With DFT-r2SCAN, we obtain for BaPdZnAs2 (I-4m2) an E_form of -0.77 eV atom⁻¹. Calculations on RhAl₂Au₃S₆ (C2/m, #12) with DFT-r2SCAN yield a me* of 0.47 m0. Calculations on GaCu₂La (R3̄m, #166) with DFT-PBEsol yield a lowest ω_opt(Γ) (< 0 if imaginary) of 73.69 cm^-1. With HSEsol, we obtain for BaSrCdAs2 (Cmc21) (-3% biaxial strain in the (001) plane) a theoretical Eg of 1.15 eV. With DFT-r2SCAN, we obtain for Li3BrCl2 (Imm2) an average volume per atom of 21.9 Å³/atom. Calculations on ScLuTe₂BrCl (Pmm2, #25) with HSE06+D3 yield a theoretical Eg of 1.35 eV. Calculations on Ba2CuNiO4 (C2/m) (-2% biaxial strain in the (001) plane) with TASK yield a magnetic moment per atom of 0.12 μB per atom. Calculations on Cd₃MgSeTe₃ (P3m1, #156) with PBEsol+D3(BJ) (remark: without LO-TO splitting) yield a highest-frequency Γ mode without LO–TO splitting of 279 cm^-1. Calculations on delafossite PdCoO2 (R-3m) with vdW-DF2 yield an average volume per atom of 11.4 Å³/atom. Calculations on Sr2HgAs2 (Cmc21) with SG4 yield an E_form of -0.87 eV atom⁻¹. Calculations on pilsenite (Bi₄Te₃) (R3̄m, #166) with DFT-PBEsol yield an E_form of -0.16 eV atom⁻¹. Calculations on TaF4 (I4/mmm) (-3% biaxial strain in the (001) plane) with HSE06+D3(BJ) yield a lowest ω_opt(Γ) (< 0 if imaginary) of 103.9 cm^-1.